Simulation summary

compound	case	theory	remark	result
SiCl3I_ad → SiCl3_ad + I_ad on IrSi (011) (Si-terminated, axes b < a < c)	-	RPBE//rev-vdW-DF2	-	apparent activation barrier, referenced to the gas-phase reactant 0.75 eV
AlH(CH3)2* dissociation to Al(CH3)2* + H* over Cu-precovered (21.9 nm⁻²), Al-terminated θ-CuAl2(001)	simulation cell of 1.46 nm² in the surface plane	RPBE//rev-vdW-DF2	the layer has a lower arrangement that the search missed; the barrier may be too high, as the path starts above the reactants' lowest state; the surface itself rearranges; counts from the reactant's rearranged layer; the layer is metastable; the top lies below the separated reactants or products	apparent activation barrier, referenced to the gas-phase reactant -0.63 eV; transition-state energy relative to that on the clean surface, both referenced to the gas phase -0.06 eV
O2(ads) → 2 O(ads) on acac-covered Ir(111) (3.1 ligands nm⁻²)	1.61 nm² cell, acac: acetylacetonate	RPBE//rev-vdW-DF2	the layer has a lower arrangement that the search missed; the barrier may be far too high, as the path may not begin at the reactant's lowest pose; counts from the reactant's rearranged layer; the top may be too high, as its layer is in a higher form than the reactant's; the search may have missed a lower arrangement of the layer; any barrier to entering the layer is left out	apparent activation barrier, referenced to the gas-phase reactant -0.28 eV
reaction Mo(CH2CHCH2)Cp(CO)2* → Mo(CH2CHCH2)Cp(CO)* + CO* on Mo(110) precovered with 1.1 (Cp) per nm²	simulation cell of 1.75 nm² in the surface plane	RPBE//rev-vdW-DF2	-	apparent activation barrier, referenced to the gas-phase reactant -1.84 eV; transition-state energy relative to that on the clean surface, both referenced to the gas phase 0.08 eV
reaction tmeda* → CH3N(CH3)CH2CHN(CH3)CH3* + H* on Si-terminated NiSi2(111)	tmeda: tetramethylethylenediamine	RPBE//rev-vdW-DF2	the barrier may be too low, as DFT didn't follow the whole path	apparent activation barrier, referenced to the gas-phase reactant 1.43 eV
surface reaction SiH3N(C(CH3)(NCH3))(CH3)(ads) → Me-amd(ads) + SiH3(ads) on Ru(0001)	Me-amd: N,N'-dimethylacetamidinate	optB88-vdW//rev-vdW-DF2	the same calculation in rev-vdW-DF2 missed its lab check; it probably has a faster way to split; only an estimate, as no saddle converged; a reactant or product has no intact minimum	apparent activation barrier, referenced to the gas-phase reactant -2.72 eV
SiO* dissociation to O* and Si* on the Al/Ir-terminated IrAl(110) surface	-	r2SCAN+rVV10//rev-vdW-DF2	the same calculation in rev-vdW-DF2 missed its lab check; only an estimate, as no saddle converged	apparent activation barrier, referenced to the gas-phase reactant -2.70 eV
SiH2Cl2* → SiH2Cl* + Cl* on Co-precovered Co/Si-terminated CoSi(100) (20.5 Co/nm²)	simulation cell of 1.17 nm² in the surface plane	rev-vdW-DF2	this method missed its lab check on clean surfaces' barriers; the saddle is mainly another motion than the bond's breaking; further bonds break past the saddle	apparent activation barrier, referenced to the gas-phase reactant -0.59 eV
MoO2Cl2(ads) → MoOCl2(ads) + O(ads) on MoSi2(112) (tetragonal, Si termination, H precoverage 7.3 nm⁻²)	simulation cell of 1.24 nm² in the surface plane	rev-vdW-DF2	this method missed its lab check on clean surfaces' barriers; the surface itself rearranges; the layer rearranges into a higher form than its reference, and a lower one may exist	apparent activation barrier, referenced to the gas-phase reactant -2.23 eV
reaction HCl* → Cl* + H* on Si-terminated CoSi2(111) precovered with 2.0 Co(Cp) per nm²	simulation cell of 1.49 nm² in the surface plane	optB88-vdW//rev-vdW-DF2	the same calculation in rev-vdW-DF2 missed its lab check on clean surfaces' barriers; the barrier may be too low, as DFT didn't follow the whole path; any barrier to entering the layer is left out	apparent activation barrier, referenced to the gas-phase reactant -0.61 eV
the reaction (CH3)2NNH2* → N(CH3)2* + NH2* on Rh(111) precovered with 6.0 N per nm²	1.01 nm² cell	RPBE//rev-vdW-DF2	the layer has a lower arrangement that the search missed; the layer rearranges into a higher form than its reference, and a lower one may exist; any barrier to entering the layer is left out	apparent activation barrier, referenced to the gas-phase reactant 0.46 eV
SiF3I(ads) → SiF3(ads) + I(ads) on Si-terminated C54-phase TiSi2(111)	-	RPBE//rev-vdW-DF2	-	apparent activation barrier, referenced to the gas-phase reactant 0.63 eV
reaction Ni(iPr-amd)2* → Ni(CH3CH(CH2)NC(CH3)NCH(CH3)CH3)(iPr-amd)* + H* on Al/Ni-terminated NiAl(110) precovered with 2.4 CH3 per nm²	1.64 nm² cell, iPr-amd: N,N'-diisopropylacetamidinate	rev-vdW-DF2	this method missed its lab check on clean surfaces' barriers; any barrier to entering the layer is left out	apparent activation barrier, referenced to the gas-phase reactant -0.33 eV
dissociation of adsorbed SiH2I2 into adsorbed SiH2I and I on Cu(111)	-	rev-vdW-DF2	this method missed its lab check; it probably has a faster way to split	apparent activation barrier, referenced to the gas-phase reactant -2.08 eV
the reaction Ta(CH3)3Cl2* → Ta(CH3)3Cl* + Cl* on Al-terminated Al3Ta(110)	-	r2SCAN+rVV10//rev-vdW-DF2	the same calculation in rev-vdW-DF2 missed its lab check	apparent activation barrier, referenced to the gas-phase reactant -0.21 eV
reaction Ni(tmeda)Cl2* → Ni(CH3N(CH2)CH2CH2N(CH3)CH3)Cl2* + H* on Ni/Si-terminated NiSi(111) precovered with 2.6 Si per nm²	1.54 nm² cell, tmeda: tetramethylethylenediamine	r2SCAN+rVV10//rev-vdW-DF2	the same calculation in rev-vdW-DF2 missed its lab check on clean surfaces' barriers; may be bound too weakly, as this method favours another spin	apparent activation barrier, referenced to the gas-phase reactant 0.70 eV
reaction SiO* → O* + Si* on Ru/Si-terminated CsCl-type RuSi(110)	-	RPBE//rev-vdW-DF2	-	apparent activation barrier, referenced to the gas-phase reactant -0.41 eV